Relaxed structures from a DFT study of the aqueous oxidation of the Si-Si bond of Si(OH)3-Si(SiH3)3 (a cluster model of silicon) by H2O2; 3 further explicit waters, multistep oxidation

They can include metastable forms and fragments. Learned potentials proposed many of the starting structures.

The reactants' complex (20 H, 8 O and 5 Si atoms, singlet), relaxed in B3LYP-D4 in a continuum of water:
33
pbc="F F F"
O 0.181 -2.595 0.236
Si -0.909 -1.458 -0.227
O -2.368 -2.219 -0.333
O -0.412 -0.882 -1.687
Si -1.19 0.232 1.363
Si -3.173 1.41 0.953
Si -1.293 -0.807 3.461
Si 0.628 1.711 1.322
O 2.815 -0.447 -1.931
O 2.035 -1.404 -2.672
O 1.836 2.079 -2.501
O 2.776 -1.73 0.456
O -0.832 1.571 -2.533
H 1.126 -2.321 0.328
H -2.454 -3.002 -0.9
H -0.657 0.046 -1.986
H -3.121 2.053 -0.388
H -3.376 2.474 1.971
H -4.344 0.494 0.99
H -1.552 0.189 4.535
H -2.381 -1.82 3.489
H -0.007 -1.492 3.759
H 1.911 0.966 1.236
H 0.534 2.631 0.162
H 0.646 2.528 2.565
H 2.872 -0.857 -1.027
H 1.108 -1.225 -2.351
H 2.204 2.279 -3.375
H 2.203 1.195 -2.266
H 3.442 -2.432 0.537
H 2.907 -1.159 1.231
H -1.274 2.138 -1.882
H 0.118 1.857 -2.533

The products' complex (20 H, 8 O and 5 Si atoms, singlet), relaxed in B3LYP-D4 in a continuum of water:
33
pbc="F F F"
O -3.011 0.762 0.169
Si -1.428 1.104 0.353
O -0.727 1.619 -1.043
O -1.347 2.295 1.453
Si 0.707 -1.19 0.813
Si 1.739 -1.082 2.922
Si 0.015 -3.373 0.289
Si 2.275 -0.459 -0.782
O 1.188 3.11 1.843
O -0.652 -0.239 0.857
O -1.143 -0.171 -2.996
O -3.245 -1.341 -1.591
O 1.338 3.438 -0.884
H -3.218 -0.003 -0.418
H -0.804 1.004 -1.825
H -0.434 2.618 1.685
H 2.937 -1.964 2.951
H 0.809 -1.507 4.003
H 2.173 0.315 3.201
H -0.843 -3.937 1.366
H -0.774 -3.361 -0.974
H 1.195 -4.261 0.108
H 2.754 0.915 -0.484
H 3.44 -1.384 -0.713
H 1.739 -0.491 -2.168
H 1.748 2.361 2.101
H -1.879 -0.689 -2.596
H 0.992 4.308 -1.135
H -0.403 -0.792 -3.067
H -3.033 -2.211 -1.213
H 1.38 3.264 0.885
H -4.083 -1.468 -2.064
H 0.594 2.811 -1.045

An intermediate (20 H, 8 O and 5 Si atoms, singlet), relaxed in B3LYP-D4 in a continuum of water:
33
pbc="F F F"
O 1.136 0.889 -1.323
Si 0.131 0.757 0.034
O -1.442 1.4 -0.12
O 0.786 2.117 0.889
Si 0.682 -0.691 1.808
Si 1.063 -2.896 1.119
Si 2.631 0.046 2.881
Si -0.995 -0.676 3.441
O -0.581 -0.735 -0.937
O -1.762 -1.241 -0.282
O -2.766 1.657 -2.507
O 0.916 0.557 -4.018
O -1.368 -0.386 -3.259
H 1.848 1.532 -1.188
H -1.617 2.155 0.462
H 0.69 2.981 0.456
H -0.183 -3.592 0.703
H 1.674 -3.696 2.217
H 2.011 -2.93 -0.029
H 3.717 0.326 1.901
H 2.394 1.291 3.662
H 3.149 -0.979 3.83
H -2.269 -1.249 2.929
H -0.602 -1.457 4.647
H -1.272 0.719 3.883
H -1.011 -0.581 -2.262
H -2.279 -0.42 -0.141
H -2.315 1.666 -1.625
H -2.53 2.498 -2.927
H -0.531 -0.053 -3.731
H 1.548 -0.104 -4.341
H 1.113 0.666 -3.053
H -1.963 0.428 -3.12

An intermediate (20 H, 8 O and 5 Si atoms, singlet), relaxed in B3LYP-D4 in a continuum of water:
33
pbc="F F F"
O 2.059 -0.837 -0.146
Si 0.55 -0.689 0.583
O -0.102 -1.979 -0.793
O 0.175 -1.908 1.647
Si -1.097 0.821 -0.169
Si -2.976 -0.26 -1.058
Si -1.799 2.156 1.624
Si -0.22 2.265 -1.793
O 2.253 0.283 2.454
O 1.01 0.569 1.732
O 0.842 -1.208 4.277
O 2.651 -0.314 -2.778
O 0.254 -1.444 -3.306
H 2.754 -0.404 0.378
H 0.206 -2.89 -0.652
H 0.325 -1.7 2.594
H -2.678 -0.877 -2.378
H -4.093 0.705 -1.25
H -3.455 -1.331 -0.143
H -3.062 2.869 1.28
H -2.065 1.334 2.835
H -0.785 3.186 1.972
H -1.107 3.445 -1.984
H 1.121 2.761 -1.381
H -0.078 1.586 -3.108
H 1.91 -0.208 3.24
H 1.246 -1.877 4.851
H 1.117 -0.954 -3.266
H 0.202 -0.739 4.836
H 2.733 0.644 -2.9
H 2.481 -0.44 -1.813
H -0.401 -0.793 -3.602
H 0.028 -1.772 -1.781
